First-principles data

According to SCAN, HfGeO4 (space group P-4m2, No. 115) (cell parameters taken from HfTiO4) has a calculated E_gap of 1.28 eV.